Calculated properties

[PBEsol on HSE06 geometries] wurtzite AlN, substitutional calcium on the aluminum site complexed with substitutional zinc on the aluminum site, charge -1, spin 1/2, about Cs symmetry, nucleus: Al with 4 N at 1.88 to 1.90 Å, 3.21 Å from the atom with the most spin: quadrupole coupling eQVzz/h of ²⁷Al = 2.06 MHz, net spin on the atom (in its Voronoi cell) = 0.000 electrons